With PET-OMAD-S (machine-learned potential), we obtain for silicon carbide in P6_3/mmc a relative energy vs. the P3m1 polymorph of 724.5 meV/atom.

Calculations on chalcopyrite ZnSnAs2 in I-42d with PBE+D3(BJ) yield a relative energy vs. the P3m1 polymorph of -48.08 meV/atom.